{"formula": "CaCs2I6Sc", "sg": "Imm2", "xc": "r²SCAN+rVV10", "first-stage gravimetric iodine release capacity [%]": 22.8}